DFT results

Q: What does MS-B86bl give for Sc$_{4}$Ge$_{2}$O (#139)?
A: The electronic density of states near the Fermi level (within about 0.4 eV) is 0.739 states/eV per atom.

Task: estimate the DFT (LDA) result for neutral Sc on the Mg site (ScMg) in Zn$_{9}$ScMg$_{2}$ (#12) (supercell of 36 atoms).
Answer: electronic density of states near the Fermi level (within about 0.4 eV) 0.358 states/eV per atom

Q: What does DFT-HSE06 give for a Sn dopant on an Al site (SnAl) in Al$_{3}$NiSr$_{3}$Ge$_{2}$ (#189) (5.56% Sn doping)?
A: The electronic density of states near the Fermi level (within about 0.4 eV) is 0.315 states/eV per atom.

Q: What does DFT-r2SCAN give for Si$_{8}$CGe$_{7}$ (#8)?
A: The electronic density of states near the Fermi level (within about 0.4 eV) is 0.053 states/eV per atom.